Simulation summary

crystal	symmetry	case	theory	remark	surface energy per unit area [J/m²]
Ba2CdAsBi	Cmc21	(110) surface, 9.1 Å film	LDA	doubtful: it includes the strain energy of another functional's geometry	0.80